First-principles data

## MeNH2 adsorbed on Ru(0001), with a full layer of H in fcc hollows, coverage 0.99 per nm², intact
r2SCAN+rVV10 results
remark: not checked against measurements
adsorption energy E_ads (negative = exothermic): -0.61 eV

## NEt3 adsorbed on amorphous SiO2 with 4.1 F per nm², associative (non-dissociative) adsorption at 0.69 nm⁻²
ωB97M-V//r2SCAN+rVV10 results
remark: not checked against measurements; one small patch, and a learned potential made the glass; the surface is metastable, as it has a lower form
adsorption energy E_ads (negative = exothermic): -0.69 eV

## SiMe3(NMe2) adsorbed on Si(100)-(2×1), with one F on each dimer atom, associative (non-dissociative) adsorption at 0.85 nm⁻²
ωB97M-V//r2SCAN+rVV10 results
remark: not checked against measurements
adsorption energy E_ads (negative = exothermic): -0.73 eV

## BHBr2* on Mo(110)
r2SCAN+rVV10//rev-vdW-DF2 results
remark: the same calculation in rev-vdW-DF2 missed its lab check; some starts fell apart, so it may be short-lived
E_ads (negative if bound): -3.04 eV
formation energy relative to HBr(g), BH3(g) and H2(g): -4.59 eV

## adsorbed HBr on bare Co(0001), associative (non-dissociative) adsorption at 1.19 nm⁻²
RPBE results
remark: the same calculation in r2SCAN+rVV10 missed its lab check; at best metastable, as a reacted form is lower in r2SCAN+rVV10
adsorption energy E_ads (negative = exothermic): -0.03 eV

## HCl on a-Si3N4 with 4.3 F and 4.3 NH per nm², associative (non-dissociative) adsorption at 0.86 nm⁻²
RPBE-D3//r2SCAN+rVV10 results
remark: not checked against measurements; one small patch, and a learned potential made the glass; the surface is metastable, as it has a lower form
adsorption energy E_ads (negative = exothermic): -0.45 eV

## Ni(CO)4 adsorbate on the NiAl(110) slab with mixed Al–Ni termination and a pre-existing adlayer of 4.3 C2H5 units per nm², slab cell with a surface area of 0.94 nm²
r2SCAN+rVV10//rev-vdW-DF2 results
remark: the same calculation in rev-vdW-DF2 missed its lab check on clean surfaces
E_ads (negative if bound): -0.58 eV

## AlMeCl2 adsorbed on fluorinated α-Al2O3(0001), with 15.3 bridging F per nm², associative (non-dissociative) adsorption at 0.73 nm⁻²
ωB97M-V//r2SCAN+rVV10 results
remark: not checked against measurements; counts from the monomer, though the vapour can be largely dimers
adsorption energy E_ads (negative = exothermic): -0.45 eV

## Si(nPr)Cl3 adsorbed on amorphous HfO2 with 6.7 OH per nm², associative (non-dissociative) adsorption at 0.84 nm⁻²
r2SCAN+rVV10 results
remark: not checked against measurements; one small patch, and a learned potential made the glass; at best metastable, as a reacted form is lower in r2SCAN+rVV10
adsorption energy E_ads (negative = exothermic): -0.93 eV